Computed values

At the r2SCAN+rVV10 level, MnS₄Si (space group C2/m) shows a conduction-band effective mass along b of 0.44 mₑ, an electron mass 18° off the [10−1] direction of 0.73 mₑ and an electron mass 27° off the [101] direction of 2.3 mₑ.